{"compound": "amorphous InGaZnO4 of low density (5.53 g/cm³)", "system": "O atom (bonded to 2 Ga and 1 Zn; 2.62 Å from the defect) at interstitial H (charge -1; as a hydroxyl; nearest metals Zn at 2.4 Å, Ga at 2.4 Å, Ga at 2.5 Å, Ga at 2.6 Å and In at 2.7 Å)", "method": "LAK on r2SCAN geometries", "remark": "such values missed their lab check; a learned potential made the glass; metals trap two of the electrons, and in HSE06 such forms are almost never as stable as charge +1; includes a lasting rearrangement of the glass", "quadrupole coupling C_Q of ¹⁷O [MHz]": 4.81}